| crystal | case | functional | remark | result |
|---|---|---|---|---|
| HCHO on α-cristobalite SiO2(101) with 4.9 single silanols per nm² | coverage 0.61 per nm², reacted: CH3O2 (with OH from the surface, on Si) | RPBE-D3//r²SCAN+rVV10 | the same calculation in r2SCAN+rVV10 missed its lab check; other products may be lower | reactive chemisorption energy, gas-phase reference (negative = exothermic) -0.71 eV |
| surface reaction CH3CHCH2* + O* ⟶ CH2CHCH2* + OH* on the Cu(111) slab | - | RPBE//rev-vdW-DF2 | a lower minimum lies just before the saddle | transition-state energy relative to the separately adsorbed reactants 0.43 eV |
| surface reaction NH2* + O* ⟶ NH* + OH* on the Rh(211) slab | - | harmonic transition-state theory on rev-vdW-DF2 | this method missed its lab check on barriers | log10(k_f/s⁻¹) at 200 °C, per site at unit coverages 2.1; log10(k_f/s⁻¹) at 300 °C, per site at unit coverages 3.8; log10(k_f/s⁻¹) at 400 °C, per site at unit coverages 5.1; log10 k_b (s⁻¹ per site, unit coverages) at 300 °C 4.5 |
| β-Si3N4(0001) surface with 6.0 NH2/nm² and 6.0 NH/nm² | reaction N-H* + SiMe2(NMe2)2 → N-SiMe2(NMe2)* + HNMe2 (first ligand exchange), 1.50 nm² cell | ωB97M-V//r²SCAN+rVV10 | not checked against measurements | E_ads of the unreacted molecule (negative = bound) -0.64 eV; reaction energy from separated reactants to separated products -0.44 eV; E(separated products, best site found) − E(separated reactants) -0.51 eV; ΔE_rxn from the separated reactants to the adsorbed products, prior to desorption -0.79 eV; E_des of the gaseous product 0.35 eV |